First-principles data

According to HSE06, C on Si's site near the interface of SiO2 on the polar faces of 4H-SiC (2.1 Å into the amorphous SiO2 from interface 1, the Si face, (0001), of 4H-SiC against SiO2, at a site bonded to 4 O) (remark: one site in one model; one charge is only metastable; includes a wider rearrangement of the stack; this method missed its lab check; includes rebonding) has a vertical transition level for charge +1 to 0 above the VBM of 4H-SiC of 1.31 eV, a Franck-Condon relaxation energy in charge state 0 after the vertical transition from +1 of 2.68 eV and a configuration coordinate displacement ΔQ for the +1/0 transition of 17.3 amu^½ Å.